* (1$\bar{1}$02) face of alpha-phase Al$_{2}$O$_{3}$, hydroxylated to 4.1 terminally bound and 4.1 bridge-bonded OH per nm², surface Al atom (bonded to 6 O; 1.6 Å below the adsorbate-free surface's top heavy atom) beside reacted HF (split into F (on Al) and H (on O)), θ = 0.82 nm⁻²: r2SCAN ΔSCF on r2SCAN+rVV10 geometries (remark: its lab check passed, but had no case like this; its calibration, in a metal, may not carry over; other products may be lower) Al 2p3/2 binding energy (referenced to the vacuum level of the adsorbate-free surface, calibrated to one measured line) 79.21 eV